| formula | symmetry | functional | remark | volume [Å³ per atom] |
|---|---|---|---|---|
| Co1 Hg2 Ni1 | P4/mmm | TM | not the ground state | 15 |